gaseous PtO(CH3)2(CO)2 / ωB97X-D3(BJ) (remark: a species has a lower, rearranged form) / μ_tot 4.40 D
3C-SiC in F-43m, Pb on C's site, charge +3, 3 unpaired electrons / r²SCAN + T-matrix (remark: not checked against measurements; the defect's scattering is probably a little low; a charged defect's resonance can depend on the cell's size; leaves out scattering by the defect's spin or reorientation) / lowest phonon scattering resonance frequency (sharp or broad) from phase-shift analysis 2.5 THz
HfSiO4 in I4_1/amd, nearest-neighbor La_Hf–N_O pair, energetically preferred configuration in each charge state / DD-r²SCAN (remark: not checked against measurements) / defect relaxation volume for q = 0 20.2 Å³
the reactant complex of the gas-phase abstraction NiCl2 + GeH3 → NiCl + GeH3Cl, doublet / r²SCAN-D4//ωB97X-D3(BJ) (remark: not checked against measurements) / relative enthalpy ΔH at 298 K (isolated reactants taken as zero) -164.3 kJ/mol
first-order saddle point on the gas-phase protolysis pathway from RhF6 + CH3SH to Rh(CH3S)F5 + HF, quartet path, step 2 of 2 / ωB97X-D3(BJ) / magnitude of the imaginary wavenumber 163 1/cm / F···H separation in the additional bonding contact between the reactants 1.50 angstrom / F-H Mayer bond order (extra bond between the reactants) 0.16 / F···S separation in the additional bonding contact between the reactants 2.20 angstrom / F-S Mayer bond order (extra bond between the reactants) 0.29 / Hirshfeld group charge Q of the atoms originating from the first reactant -0.66 e
diamond-cubic Ge in Fd-3m, N on Ge's site next to a vacancy of Ge, at the measured lattice, charge -2, spin 1/2, about Cs symmetry, nucleus: Ge with 4 Ge at 2.45 to 2.47 Å, 4.28 Å from the atom with the most spin, mean of 2 alike / DD-PBE0 on HSE06 geometries (remark: probably depends on the cell's size; sensitive to the k-mesh; the isotropic part lacks core polarization) / ⁷³Ge Fermi contact hyperfine interaction -4.85 MHz / b(⁷³Ge) (hyperfine tensor with A∥ = a + 2b) -1.24 MHz
rock salt AlN with Be on 25% of the cation sites and Ge on 25% of the cation sites, stress-free, one quasi-random Al24Be12Ge12N48 cell / LDA (remark: not checked against measurements) / unit-cell dimension a 4.019 angstrom
hydrogen at the [1-10] tilt Σ11 (332) symmetric coincidence-site-lattice grain boundary in FCC Cu, lowest-energy interstitial site, one solute atom per 1.20 nm² / r2SCAN (remark: this method missed its lab check) / solute segregation energy, referenced to an interstitial site in bulk Cu (negative values favour segregation) -0.18 eV
amorphous In-Ga-Zn oxide (In:Ga:Zn = 1:3:2), O atom (bonded to 2 Ga and 1 Zn; 3.01 Å from the defect) at an O vacancy (charge +2; the missing O was bonded to 2 Ga and 1 Zn; nearest metals Ga at 1.9 Å, Zn at 2.6 Å, Ga at 2.6 Å, Ga at 3.3 Å and Zn at 3.4 Å) / LAK on r²SCAN geometries (remark: such values missed their lab check; a learned potential made the glass) / ¹⁷O quadrupolar coupling constant C_Q 3.84 MHz
BAs in F-43m, substitutional P on the B site at the As-core 30° Shockley partial, Burgers vector 1/6⟨112⟩, line along ⟨110⟩, glide plane (111), core structure: glide set, with its core atoms paired along the line, one defect per 13.5 Å of line / HSE06 on r²SCAN geometries (remark: not checked against measurements) / lowest-formation-energy charge state in the dislocation core, E_F at midgap 0.00 e / ground-state charge of the defect in bulk material away from the dislocation, E_F at the middle of the band gap 2 e / charge transition level ε(+1/0) at the dislocation core, relative to the bulk VBM 0.57 eV / charge transition level ε(0/-1) at the dislocation core, relative to the bulk VBM 1.11 eV / bulk defect level (+2/+1) above E_v 1.01 eV / bulk defect level (+1/0) above E_v 1.43 eV
indium gallium oxide (amorphous, 1 In per 2 Ga), H atom (neighbours Ga at 1.59 Å (which has 4 O); nearest O at 2.41 and 2.52 Å; H at 2.29 Å) at an O vacancy holding two H (charge 0; as two H on metals; the missing O was bonded to 3 Ga; nearest metals Ga at 1.9 Å, Ga at 2.3 Å, Ga at 2.4 Å, Ga at 2.9 Å and Ga at 3.0 Å) / HSE06 on r²SCAN geometries (remark: such values missed their lab check, which had only other elements; a learned potential made the glass) / ²H NMR quadrupolar coupling parameter C_Q 0.063 MHz / η (EFG) 0.25
antiparallel bilayer of GaSe-type InS on SnSe2 in AbC CbbC stacking, anion positions in capital letters, lowest plane first, strained to remove the lattice mismatch / HSE06-D3(BJ) on r²SCAN+rVV10 geometries (remark: not checked against measurements) / Δφ (electrostatic potential in vacuum, above minus below) 16.1 mV
GaN, point defect Pd_Ga, charge -1, spin 1, about Cs symmetry, nucleus: Ga with 4 N at 1.90 to 1.96 Å, 3.24 Å from the atom with the most spin, mean of 2 alike / r²SCAN on HSE06 geometries (remark: the isotropic part lacks core polarization; in a test radical the isotropic part was over 25% off the all-electron value) / Fermi contact term for ⁶⁹Ga -20.4 MHz / Ga-69 dipolar hyperfine constant A_dip (A∥ = A_iso + 2A_dip) 0.60 MHz
HfSi2 in Cmcm, free-standing [001] NW (diameter 0.41 nm), wire stoichiometry HfSi2, 3 atoms in the 1D unit cell / PBEsol on rescaled r²SCAN geometries (remark: functionals differ widely on its moments) / broadened density of states at the Fermi level (E_F in the band gap) 0.980 states/(eV atom)
VSi2 in P6_222, P bound to the V vacancy / PBEsol on rescaled r²SCAN geometries (remark: not checked against measurements) / base-10 logarithm of the number of vacancies per host atom needed to bind half of the phosphorus atoms at 100 °C -45.7 / base-10 logarithm of the number of vacancies per host atom needed to bind half of the phosphorus atoms at 400 °C -25.8 / base-10 logarithm of the number of vacancies per host atom needed to bind half of the phosphorus atoms at 800 °C -16.6
ZnS in F-43m, chlorine on the sulfur sublattice at the S-core 30° Shockley partial dislocation, Burgers vector 1/6⟨112⟩, line along ⟨110⟩, glide plane (111), core structure: glide set, unreconstructed, one defect per 15.2 Å of line / HSE06 on r²SCAN geometries (remark: the same calculation in r2SCAN missed its lab check in Si; includes the potential of a charged line, which depends on the cell) / defect–dislocation interaction energy at defect charge q = +1, with attraction counted as positive 1.44 eV
tetragonal SrTiO3, point defect Mg_Ti, total magnetic moment 0 μB for q = 0 and 1 μB for q = -1, metastable configuration at q = -1 / HISS (remark: one charge is never the lowest (negative U); depends on the cell's size; may include a distortion of the host itself; this method missed its lab check) / (0/-) acceptor level above the valence band 1.44 eV / (0/-) acceptor level below the conduction band 2.62 eV
elementary step CCHCHCHCHCC* → CHCHCHC* + CHCC* over Al/Cu-terminated CuAl2(101) (θ phase) / rev-vdW-DF2 (remark: the surface itself rearranges; the barrier may be far too high, as the path may not begin at the reactant's lowest pose) / length of the breaking C-C bond at the TS 2.15 angstrom / ν‡ (magnitude of the imaginary frequency, fixed slab) 365 1/cm / q_ads(TS), net Bader charge -4.65 e / E_ZPE(TS) − E_ZPE(IS) -0.10 eV
cubic Sc2O3, point defect V_Sc, on Sc bonded to 6 O at 2.12 Å on average, magnetization 0 μB per cell at charge +1 and 1 μB per cell at charge 0 / DD-r²SCAN (remark: the spin is unsure; may be a broken-symmetry spin state; the carrier changes its orbital on the way; from an extrapolated curve; such barriers missed their lab check, and real ones can be far lower) / classical barrier for hole capture at charge state 0 (configuration-coordinate diagram) 0.02 eV
amorphous In-Zn oxide (In:Zn = 5:1), O atom (bonded to 3 In at 2.05 to 2.16 Å), defect-free, quenched sample 5 / LAK on r²SCAN geometries (remark: such values missed their lab check; a learned potential made the glass) / ¹⁷O quadrupolar coupling constant C_Q 3.51 MHz
OH-terminated m-ZrO2(001) (7.5 bridging OH nm⁻²), Hf atom (in Cl2HHfO; bonded to O and 2 Cl, and to 3 O of the surface) of the adsorbed product of the step O-HfCl3* + H2O → O-HfCl2(OH)* + HCl (earlier: HfCl4 binds at O-H and loses Cl as HCl), 0.93 nm⁻² coverage / r²SCAN+rVV10 (remark: the product may have lower forms) / d_Hf-O 2.03 angstrom / shortest Hf–Cl bond 2.39 angstrom / max. Hf-Cl bond distance 2.45 angstrom / minimum Hf–O bond distance to the substrate 2.07 angstrom / longest Hf–O(surf) bond length 2.14 angstrom / height above the topmost non-hydrogen atom of the adsorbate-free surface 1.0 angstrom
GaSb, point defect Zn_i, uncharged / PBEsol (remark: from a small supercell, whose images affect the defect strongly; the host's gap nearly or wholly closes in this functional) / on-site IFC of Zn (isotropic) 3.0 eV/Å²
Mn on the Ni site at the (111) twin boundary in MnP-type NiSi, 2.63 solute atoms/nm² / LDA + Landauer transport (remark: the same calculation in r2SCAN missed its lab check on pure metals' clean boundaries; what a magnetic solute adds depends strongly on the functional; may not be converged) / impurity-induced excess boundary resistance (resistance × area) 0.29 fΩ m² / resistance-area product 1.73 fΩ m² / electron reflection coefficient R (mean) 51.9 % / areal Landauer conductance 0.2995 ×10¹⁵ S/m²
MoSi2 in I4/mmm, V_Si–B complex, B coordination: 5 Si + 5 Mo, vacancy E_f included, reference states: α-B (rhombohedral) and pure Si / r²SCAN+rVV10 on rescaled r²SCAN geometries (remark: not checked against measurements; vacancy energies converge slowly with the cell's size in this crystal) / heat of solution without zero-point correction 1.66 eV